| compound | space group | system | theory | remark | result |
|---|---|---|---|---|---|
| HfVO4 | No. 26 | uniaxial strain ∥ [001]: +1% | DFT (PBEsol) | - | density of states within about 0.4 eV of the Fermi energy 0.238 states/eV per atom; spin polarization near the Fermi level 69.28 %; highest spin magnetic moment among all atomic sites 0.699 μ_B |
| Hf3ZrSe8 | No. 65 | - | r2SCAN+rVV10 | doubtful | density of states within about 0.4 eV of the Fermi energy 0.272 states/eV per atom |
| ScBSb2 | No. 8 | - | DFT (PBE) | - | density of states within about 0.4 eV of the Fermi energy 0.291 states/eV per atom |
| CrFe2 | Fmmm | +0.5% biaxial strain in the (001) plane | DFT (PBEsol) | - | density of states within about 0.4 eV of the Fermi energy 0.986 states/eV per atom; highest spin magnetic moment among all atomic sites 1.997 μ_B; energy relative to the unstrained structure 0.755 meV per atom; mean biaxial stress (tension positive) 2.244 GPa |
| NbSnSSe3 | No. 156 | - | DFT-LDA | - | density of states within about 0.4 eV of the Fermi energy 0.555 states/eV per atom |
| Fe3Co5B4 | No. 38 | - | DFT (PBE) | - | density of states within about 0.4 eV of the Fermi energy 0.894 states/eV per atom; spin polarization near the Fermi level -38.50 %; highest spin magnetic moment among all atomic sites 2.178 μ_B |
| W2MoSe9 | Cmmm | - | r2SCAN meta-GGA | - | density of states within about 0.4 eV of the Fermi energy 0.708 states/eV per atom |
| CsRbOs4O12 | No. 119 | -2% isotropic strain within the (001) plane | DFT (PBEsol) | - | density of states within about 0.4 eV of the Fermi energy 0.510 states/eV per atom; mean biaxial stress (tension positive) -4.736 GPa |
| TiSn3S4Se4 | No. 12 | +3% biaxial strain parallel to (010), zero out-of-plane strain | DFT (PBEsol) | - | density of states within about 0.4 eV of the Fermi energy 0.325 states/eV per atom; energy relative to the unstrained structure 10.65 meV per atom; mean biaxial stress (tension positive) 2.315 GPa |
| WMo2VS8 | No. 44 | [001], [010] shear strain component = +1.5% | DFT (PBE) | - | density of states within about 0.4 eV of the Fermi energy 0.230 states/eV per atom |
| HfNbO4 | No. 31 | pressurized to 2 GPa | DFT (PBE) | - | density of states within about 0.4 eV of the Fermi energy 0.367 states/eV per atom |
| TaNb2Si3C6 | No. 156 | - | DFT (PBEsol) | - | density of states within about 0.4 eV of the Fermi energy 0.279 states/eV per atom |